WC run on Fe3Ir4Ga [P4/mmm, tetragonal] finished: total magnetic moment per atom = 1.5 μB per atom
HSE06 run on TiAg [Pmma] finished: total magnetic moment per atom = 0.8 μB per atom